crystal  symmetry  method  spectral width of the hyperbolic regime [eV]  absorptive part ε2 of the interband dielectric function averaged from 800 to 2500 nm
orthorhombic FrAuSn2  Cmcm, orthorhombic  r2SCAN  0.35  13
tetragonal SrMgGa  P4/nmm, tetragonal  r2SCAN  0.19  17
BaSr6Mg6  Immm  r2SCAN  0.00  28
tetragonal Ta3Nb2Fe2  I4/mmm, tetragonal  r2SCAN  0.00  67